{"compound": "Nb2Pd", "space_group": "I4/mcm", "method": "WC", "reflectance at 589 nm [%]": 64.81, "refractive index at 589 nm": 3.144, "extinction coefficient at 589 nm": 4.309, "refractive index at 193 nm": 1.203, "extinction coefficient at 193 nm": 2.128}
{"compound": "AgCuCdSnSe4", "space_group": "I-4", "method": "PBEsol", "reflectance at 589 nm [%]": 23.02, "refractive index at 589 nm": 2.651, "extinction coefficient at 589 nm": 0.667, "refractive index at 193 nm": 1.784, "extinction coefficient at 193 nm": 1.937}
{"compound": "TaPdPtNi", "space_group": "P4/mmm", "system": "(2+2) SL", "method": "PBEsol", "reflectance at 589 nm [%]": 56.53, "refractive index at 589 nm": 5.079, "extinction coefficient at 589 nm": 3.127, "refractive index at 193 nm": 1.318, "extinction coefficient at 193 nm": 2.280}
{"compound": "Sr2MnZnO2Se2", "space_group": "P3m1", "method": "N12-SX", "reflectance at 589 nm [%]": 14.79, "refractive index at 589 nm": 2.250, "extinction coefficient at 589 nm": 0.008, "refractive index at 193 nm": 2.541, "extinction coefficient at 193 nm": 1.161}